Simulation summary

Calculations on Mn6RuSn in P4/m with r²SCAN yield an incompressibility of 92 GPa.
With r²SCAN, we obtain for CaGa5Si3 in P21/m, no. 11 a mass per unit volume of 4.34 g cm⁻³, a formation energy with respect to competing phases of 81 meV/atom, a cohesive energy of 3.52 eV/atom and a DOS at E_F of 0.21 per eV per atom.
Calculations on SrYSnSb3 in P4mm, no. 99 with r²SCAN yield a magnetic moment of 0.00 μB per atom.
Calculations on SrRu2Si in I4/mmm with r²SCAN yield a magnetic moment of 0.27 μB per atom.
With r²SCAN+rVV10, we obtain for SnSbTe in R-3m a shear elastic modulus of 18 GPa and an elastic modulus (E) of 44 GPa.
With r²SCAN, we obtain for Na3MoN3 in Cc a ΔH_f of -0.51 eV/atom.
Calculations on InSiPS2 in P63mc, no. 186 with r²SCAN+rVV10 yield a magnetic moment of 0.00 μB per atom.
Calculations on Ca2NiAg in P4/mmm, no. 123 with r²SCAN yield an atomic volume of 22.4 Å³ per atom.
Calculations on PaNiAg4 in Cmcm, no. 63 with r²SCAN yield a mass per unit volume of 11.06 g cm⁻³, a formation energy with respect to competing phases of 34 meV/atom, a cohesive energy of 3.83 eV/atom and a DOS at E_F of 0.49 per eV per atom.
Calculations on MoSiO5 in P4/n, no. 85 with r²SCAN yield a mass per unit volume of 3.96 g cm⁻³, a formation energy with respect to competing phases of 38 meV/atom and a cohesive energy of 5.94 eV/atom.
With r²SCAN, we obtain for Er2MoO5 in P4/m, no. 83 (remark: 4f moments left out) a magnetic moment of 0.00 μB per atom.
Calculations on LiSrP in P-6m2 with r²SCAN yield a magnetic moment of 0.00 μB per atom.
With r²SCAN, we obtain for Mn2GaC MAX phase in P63/mmc a mass per unit volume of 7.02 g cm⁻³, a formation energy with respect to competing phases of -7 meV/atom and a DOS at E_F of 0.39 per eV per atom. Measurements on it find a density of 6.96 g/cm³ (theoretical density from lattice parameters).
With r²SCAN+rVV10, we obtain for VS in P63/mmc, no. 194 a max. atomic moment of 2.19 Bohr magnetons, a magnetisation μ_0M of 0.00 T and an energy change from FM to the most stable non-FM ordering of -363.9 meV per magnetic atom.
Calculations on GeSb2S4 in R-3m, no. 166 with r²SCAN+rVV10 yield an atomic volume of 22.9 Å³ per atom.
Calculations on Cu4FeTiO6 in P-1, no. 2 with r²SCAN+U yield a magnetic moment of 0.00 μB per atom.
With HSE06, we obtain for Pd3Si2S6 in R-3m a computed bandgap energy of 2.40 eV.
Calculations on PbWS4 in I41/a, no. 88 with r²SCAN+rVV10 yield a ΔH_f of -0.49 eV/atom.
With r²SCAN+rVV10, we obtain for Au2IrWSe6 in P3 a ΔH_f of -0.23 eV/atom.
Calculations on SrMn2As2 in Pnma, no. 62 with r²SCAN yield a mass per unit volume of 5.13 g cm⁻³, a formation energy with respect to competing phases of 36 meV/atom and a cohesive energy of 3.69 eV/atom.
Calculations on ferroelectric KH2PO4 with r²SCAN yield an incompressibility of 29 GPa. When KH2PO4 (tetragonal, I-42d) is measured, the bulk modulus is 27 GPa (298 K, Reuss value from single-crystal elastic constants).
With r²SCAN, we obtain for W2Mo2Mn in P4/nmm, no. 129 a mass per unit volume of 13.07 g cm⁻³, a formation energy with respect to competing phases of 9 meV/atom, a cohesive energy of 6.08 eV/atom and a DOS at E_F of 0.53 per eV per atom.
Calculations on Mg2Sc2Te5 in P-1, no. 2 with r²SCAN+rVV10 yield a computed bandgap energy of 0.46 eV.
With r²SCAN+rVV10, we obtain for InNbRuS5 in P1, no. 1 an atomic volume of 19.7 Å³ per atom.
With r²SCAN+U, we obtain for Cu3NiO5 in P63/mmc, no. 194 a magnetic moment of 0.07 μB per atom.
With r²SCAN+DMFT at 600 K with a fixed double counting, paramagnetic, we obtain for NbV3Cr4Al4 in P-3m1, no. 164 an E_g (DMFT, paramagnetic) of 0.0 eV, an equal-time local moment from DMFT of 2.87 Bohr magnetons and a long-time local moment from DMFT of 2.22 Bohr magnetons.
Calculations on AlSbO3S in P-1, no. 2 with r²SCAN+rVV10 yield a computed bandgap energy of 2.10 eV.
With r²SCAN, we obtain for Ca3Ni4B4N3 in I4/mmm, no. 139 a magnetic moment of 0.00 μB per atom.
With GGA-PBEsol, we obtain for RuNbO4 in I41md, no. 109 an incompressibility of 252 GPa.
Calculations on Cu2TcF6 in P-31m, no. 162 with r²SCAN yield a max. atomic moment of 1.69 Bohr magnetons, a magnetisation μ_0M of 0.00 T and an energy change from FM to the most stable non-FM ordering of -1 meV per magnetic atom.
With r²SCAN, we obtain for GaGe3N5 in P63/m, no. 176 a ΔH_f of -0.19 eV/atom.
Calculations on LaMnAlO4 in P1, no. 1 with r²SCAN+U yield a mass per unit volume of 5.98 g cm⁻³ and a formation energy with respect to competing phases of 39 meV/atom.